compound  system  theory  remark  result
aqueous cleavage of the Si-O bond of SiF3-OGe(OH)3 (a cluster model of SiGe's oxide) by water (helped by H3PO4)  3 further explicit waters, etchant at 1 mol/L, associative path  ωB97M-V/SMD//B3LYP-D4  this method missed its lab check; the change with temperature is unreliable  free energy of activation ΔG_act (80 °C, max. rise from reactants or any prior minimum) 54.5 kJ mol⁻¹; base-10 logarithm of the per-bond Eyring rate in s⁻¹ at 80 °C and an etchant concentration of 1 mol L⁻¹ 4.8; free energy of activation ΔG_act (160 °C, max. rise from reactants or any prior minimum) 73.9 kJ mol⁻¹; base-10 logarithm of the per-bond Eyring rate in s⁻¹ at 160 °C and an etchant concentration of 1 mol L⁻¹ 4.0
the aqueous cleavage of the Ga-N bond of Ga(OH)2(H2O)-NHGa(OH)2(H2O) (a cluster model of GaN) by acetic acid  3 further explicit waters, etchant at 1 mol/L, a path on which the metal first binds the new group  ωB97M-V/SMD//B3LYP-D4  this method missed its lab check; the change with temperature is unreliable; the metal has fewer neighbors than in many solids, so may react far more easily than its film; the metal may hold too few waters; ωB97M-V's barriers on metals are below measured ones; forms with a further bridge, which can be much lower, were left out  free energy of activation ΔG_act (80 °C, max. rise from reactants or any prior minimum) 48.7 kJ mol⁻¹; base-10 logarithm of the per-bond Eyring rate in s⁻¹ at 80 °C and an etchant concentration of 1 mol L⁻¹ 5.7
HCl-induced splitting of Si(OH)3-OSiH3 (SiO2 model cluster) at its Si–O bond under aqueous conditions  3 further explicit waters, etchant at 1 mol/L, its parts already together, associative path  ωB97M-V/SMD//B3LYP-D4  this method missed its lab check; the change with temperature is unreliable  free energy of activation ΔG_act (80 °C, max. rise from reactants or any prior minimum) 94.8 kJ mol⁻¹; decadic logarithm of the Eyring–Polanyi rate per bond in s⁻¹ at 80 °C with the pre-formed etchant complex at 1 mol dm⁻³ -1.2
the aqueous cleavage of the Si-O bond of Si(OH)3-OSiH3 (a cluster model of SiO2) by HF  4 further explicit waters, etchant at 1 mol/L, associative path  ωB97M-V/SMD//B3LYP-D4  this method missed its lab check; the change with temperature is unreliable  free energy of activation ΔG_act (80 °C, max. rise from reactants or any prior minimum) 70.4 kJ mol⁻¹; base-10 logarithm of the per-bond Eyring rate in s⁻¹ at 80 °C and an etchant concentration of 1 mol L⁻¹ 2.5
the aqueous cleavage of the Si-O bond of Si(OSiH3)2(CH3)-OSiH3 (a cluster model of a low-k organosilicate) by water  3 further explicit waters, in pure water, associative path  ωB97M-V/SMD//B3LYP-D4  this method missed its lab check; the change with temperature is unreliable  free energy of activation ΔG_act (80 °C, max. rise from reactants or any prior minimum) 124.7 kJ mol⁻¹; lg(k/s⁻¹) per bond from Eyring theory in pure H2O at 80 °C -5.6; free energy of activation ΔG_act (160 °C, max. rise from reactants or any prior minimum) 141.2 kJ mol⁻¹; lg(k/s⁻¹) per bond from Eyring theory in pure H2O at 160 °C -4.1
HF-induced splitting of Si(OH)3-NHCH3 (SiCN model cluster) at its Si–N bond under aqueous conditions  3 further explicit waters, etchant at 1 mol/L, associative path  ωB97M-V/SMD//B3LYP-D4  this method missed its lab check; the change with temperature is unreliable; ωB97M-V's Si-N barriers are far below those from measured etch rates  free energy of activation ΔG_act (80 °C, max. rise from reactants or any prior minimum) 20.3 kJ mol⁻¹; base-10 logarithm of the per-bond Eyring rate in s⁻¹ at 80 °C and an etchant concentration of 1 mol L⁻¹ 9.9
the aqueous cleavage of the Si-O bond of SiF3-OSO2OH (a cluster model of SiO2 in sulfuric acid) by HF with H3O⁺  3 further explicit waters, etchant at 1 mol/L, its parts already together, associative path  ωB97M-V/SMD//B3LYP-D4  this method missed its lab check; the change with temperature is unreliable  free energy of activation ΔG_act (80 °C, max. rise from reactants or any prior minimum) 22.7 kJ mol⁻¹; decadic logarithm of the Eyring–Polanyi rate per bond in s⁻¹ at 80 °C with the pre-formed etchant complex at 1 mol dm⁻³ 9.5
the aqueous oxidation of the Si-Si bond of SiH(OH)-SiH2 in the ring SiH(OH)(SiH2)4 (a cluster model of amorphous silicon) by HO2⁻  3 further explicit waters, etchant at 1 mol/L, multistep oxidation  ωB97M-V/SMD//B3LYP-D4  this method missed its lab check; the change with temperature is unreliable  free energy of activation ΔG_act (80 °C, max. rise from reactants or any prior minimum) 27.2 kJ mol⁻¹; base-10 logarithm of the per-bond Eyring rate in s⁻¹ at 80 °C and an etchant concentration of 1 mol L⁻¹ 8.8
the aqueous cleavage of the Si-Ge bond of SiH(GeH3)F-GeH3 (a cluster model of SiGe) by HF2⁻  3 further explicit waters, etchant at 1 mol/L, associative path  ωB97M-V/SMD//B3LYP-D4  this method missed its lab check; the change with temperature is unreliable; rough, as its top isn't a saddle; B3LYP-D4 and ωB97M-V disagree, so the saddle may be misplaced; ωB97M-V's barriers for Ge and SiGe are far above those from measured etch rates  free energy of activation ΔG_act (80 °C, max. rise from reactants or any prior minimum) 55.9 kJ mol⁻¹; base-10 logarithm of the per-bond Eyring rate in s⁻¹ at 80 °C and an etchant concentration of 1 mol L⁻¹ 4.6
the aqueous cleavage of the Si-Ge bond of SiHF2-GeH3 (a cluster model of SiGe) by F⁻  3 further explicit waters, etchant at 1 mol/L, associative path  ωB97M-V/SMD//B3LYP-D4  this method missed its lab check; the change with temperature is unreliable; ωB97M-V's barriers for Ge and SiGe are far above those from measured etch rates  free energy of activation ΔG_act (80 °C, max. rise from reactants or any prior minimum) 50.2 kJ mol⁻¹; base-10 logarithm of the per-bond Eyring rate in s⁻¹ at 80 °C and an etchant concentration of 1 mol L⁻¹ 5.4
the aqueous cleavage of the Si-Si bond of SiH(OSiH3)(SiH3)-SiH3 (a cluster model of silicon's native oxide) by HF  3 further explicit waters, etchant at 1 mol/L, associative path  ωB97M-V/SMD//B3LYP-D4  this method missed its lab check; the change with temperature is unreliable  free energy of activation ΔG_act (80 °C, max. rise from reactants or any prior minimum) 96.4 kJ mol⁻¹; base-10 logarithm of the per-bond Eyring rate in s⁻¹ at 80 °C and an etchant concentration of 1 mol L⁻¹ -1.4
the aqueous cleavage of the Si-Si bond of Si(SiH3)3-SiH3 (a cluster model of silicon) by HF2⁻  3 further explicit waters, etchant at 1 mol/L, associative path  ωB97M-V/SMD//B3LYP-D4  this method missed its lab check; the change with temperature is unreliable  free energy of activation ΔG_act (80 °C, max. rise from reactants or any prior minimum) 139.3 kJ mol⁻¹; base-10 logarithm of the per-bond Eyring rate in s⁻¹ at 80 °C and an etchant concentration of 1 mol L⁻¹ -7.7
H3PO4-induced splitting of Ga(OH)2(H2O)-NHGa(OH)2(H2O) (GaN model cluster) at its Ga–N bond under aqueous conditions  3 further explicit waters, etchant at 1 mol/L, a path on which the metal first binds the new group  ωB97M-V/SMD//B3LYP-D4  this method missed its lab check; the change with temperature is unreliable; the metal has fewer neighbors than in many solids, so may react far more easily than its film; the metal may hold too few waters; ωB97M-V's barriers on metals are below measured ones; forms with a further bridge, which can be much lower, were left out  free energy of activation ΔG_act (80 °C, max. rise from reactants or any prior minimum) 69.3 kJ mol⁻¹; base-10 logarithm of the per-bond Eyring rate in s⁻¹ at 80 °C and an etchant concentration of 1 mol L⁻¹ 2.6; free energy of activation ΔG_act (160 °C, max. rise from reactants or any prior minimum) 69.3 kJ mol⁻¹; base-10 logarithm of the per-bond Eyring rate in s⁻¹ at 160 °C and an etchant concentration of 1 mol L⁻¹ 4.6
NH3-induced splitting of Si(OSiH3)F2-OSiH3 (SiO2 model cluster) at its Si–O bond under aqueous conditions  3 further explicit waters, etchant at 1 mol/L, associative path  ωB97M-V/SMD//B3LYP-D4  this method missed its lab check; the change with temperature is unreliable  Gibbs free energy barrier at 80 °C (largest rise from the reactants or any preceding minimum, including off-path minima) 67.9 kJ mol⁻¹; base-10 logarithm of the per-bond Eyring rate in s⁻¹ at 80 °C and an etchant concentration of 1 mol L⁻¹ 2.8
Si–Ge bond oxidation by peracetic acid in water (SiH2(OH)–GeH3 cluster model of SiGe)  3 further explicit waters, etchant at 1 mol/L, multistep oxidation  ωB97M-V/SMD//B3LYP-D4  this method missed its lab check; the change with temperature is unreliable; ωB97M-V's barriers for Ge and SiGe are far above those from measured etch rates  free energy of activation ΔG_act (80 °C, max. rise from reactants or any prior minimum) 90.6 kJ mol⁻¹; base-10 logarithm of the per-bond Eyring rate in s⁻¹ at 80 °C and an etchant concentration of 1 mol L⁻¹ -0.5
aqueous cleavage of the Si-Si bond of SiH3-SiH3 (a cluster model of silicon) by water (helped by ethylenediamine)  3 further explicit waters, etchant at 1 mol/L, associative path  ωB97M-V/SMD//B3LYP-D4  this method missed its lab check; the change with temperature is unreliable  free energy of activation ΔG_act (80 °C, max. rise from reactants or any prior minimum) 80.0 kJ mol⁻¹; base-10 logarithm of the per-bond Eyring rate in s⁻¹ at 80 °C and an etchant concentration of 1 mol L⁻¹ 1.0
reaction [In(OH)3–NH2]⁻(aq) + HCl(aq) (In–N cleavage, cluster model of InN in alkali)  3 further explicit waters, etchant at 1 mol/L, its parts already together, a path on which the metal first binds the new group  ωB97M-V/SMD//B3LYP-D4  this method missed its lab check; the change with temperature is unreliable; the metal has fewer neighbors than in many solids, so may react far more easily than its film; the metal may hold too few waters; ωB97M-V's barriers on metals are below measured ones  free energy of activation ΔG_act (80 °C, max. rise from reactants or any prior minimum) 38.2 kJ mol⁻¹; decadic logarithm of the Eyring–Polanyi rate per bond in s⁻¹ at 80 °C with the pre-formed etchant complex at 1 mol dm⁻³ 7.2
aqueous cleavage of the Si-Si bond of Si(OH)-Si across the dimer of a nine-atom cage cut from Si(100) and capped with H (a cluster model of silicon) by HF  3 further explicit waters, etchant at 1 mol/L, associative path  ωB97M-V/SMD//B3LYP-D4  this method missed its lab check; the change with temperature is unreliable  free energy of activation ΔG_act (80 °C, max. rise from reactants or any prior minimum) 65.9 kJ mol⁻¹; base-10 logarithm of the per-bond Eyring rate in s⁻¹ at 80 °C and an etchant concentration of 1 mol L⁻¹ 3.1
oxidation of Si(SiH3)(OH)2-SiH3 (a cluster analogue of silicon) at its Si-Si linkage by H2O2 plus HF in aqueous media  3 further explicit waters, etchant at 1 mol/L, its parts already together, multistep oxidation  ωB97M-V/SMD//B3LYP-D4  this method missed its lab check; the change with temperature is unreliable  free energy of activation ΔG_act (80 °C, max. rise from reactants or any prior minimum) 100.3 kJ mol⁻¹; decadic logarithm of the Eyring–Polanyi rate per bond in s⁻¹ at 80 °C with the pre-formed etchant complex at 1 mol dm⁻³ -2.0
hydrolytic cleavage of the Ge–O bond in a Ge(OH)3-OSi(OH)3 cluster representing the oxide of SiGe in water  3 further explicit waters, in pure water, associative path  ωB97M-V/SMD//B3LYP-D4  this method missed its lab check; the change with temperature is unreliable  free energy of activation ΔG_act (80 °C, max. rise from reactants or any prior minimum) 62.1 kJ mol⁻¹; lg(k/s⁻¹) per bond from Eyring theory in pure H2O at 80 °C 3.7; free energy of activation ΔG_act (160 °C, max. rise from reactants or any prior minimum) 79.9 kJ mol⁻¹; lg(k/s⁻¹) per bond from Eyring theory in pure H2O at 160 °C 3.3
the aqueous cleavage of the Si-H bond of Si(BH3⁻)(SiH3)(OH)-H (a cluster model of silicon with boron) by HF  3 further explicit waters, etchant at 1 mol/L, associative path  ωB97M-V/SMD//B3LYP-D4  this method missed its lab check; the change with temperature is unreliable  free energy of activation ΔG_act (80 °C, max. rise from reactants or any prior minimum) 119.2 kJ mol⁻¹; base-10 logarithm of the per-bond Eyring rate in s⁻¹ at 80 °C and an etchant concentration of 1 mol L⁻¹ -4.8
HF-induced splitting of Ti(OH)3-OTi(OH)3 (TiO2 model cluster) at its Ti–O bond under aqueous conditions  3 further explicit waters, etchant at 1 mol/L, a path on which the metal first binds the new group  ωB97M-V/SMD//B3LYP-D4  this method missed its lab check; the change with temperature is unreliable; the metal has fewer neighbors than in many solids, so may react far more easily than its film; the metal may hold too few waters; ωB97M-V's barriers on metals are below measured ones; forms with a further bridge, which can be much lower, were left out  free energy of activation ΔG_act (80 °C, max. rise from reactants or any prior minimum) 49.5 kJ mol⁻¹; base-10 logarithm of the per-bond Eyring rate in s⁻¹ at 80 °C and an etchant concentration of 1 mol L⁻¹ 5.5
cleavage of the Si-N bond in Si(NH2)2F-NHSiH3 (Si3N4 cluster model) by aqueous HF in the presence of H3PO4  3 further explicit waters, etchant at 1 mol/L, its parts already together, associative path  ωB97M-V/SMD//B3LYP-D4  this method missed its lab check; the change with temperature is unreliable; probably overstates the barrier, as another protonated group would leave first; ωB97M-V's Si-N barriers are far below those from measured etch rates  free energy of activation ΔG_act (80 °C, max. rise from reactants or any prior minimum) 37.4 kJ mol⁻¹; decadic logarithm of the Eyring–Polanyi rate per bond in s⁻¹ at 80 °C with the pre-formed etchant complex at 1 mol dm⁻³ 7.3; free energy of activation ΔG_act (160 °C, max. rise from reactants or any prior minimum) 46.8 kJ mol⁻¹; decadic logarithm of the Eyring–Polanyi rate per bond in s⁻¹ at 160 °C with the pre-formed etchant complex at 1 mol dm⁻³ 7.3
aqueous cleavage of the Si-O bond of Si(OH)2-O in the ring Si(OH)2O(SiH2O)3 (a cluster model of SiO2) by acid hydrolysis with H3O⁺  3 further explicit waters, etchant at 1 mol/L, associative path  ωB97M-V/SMD//B3LYP-D4  this method missed its lab check; the change with temperature is unreliable; probably too high, as the hydronium must stay beside the bond  free energy of activation ΔG_act (80 °C, max. rise from reactants or any prior minimum) 101.1 kJ mol⁻¹; base-10 logarithm of the per-bond Eyring rate in s⁻¹ at 80 °C and an etchant concentration of 1 mol L⁻¹ -2.1; free energy of activation ΔG_act (160 °C, max. rise from reactants or any prior minimum) 118.5 kJ mol⁻¹; base-10 logarithm of the per-bond Eyring rate in s⁻¹ at 160 °C and an etchant concentration of 1 mol L⁻¹ -1.3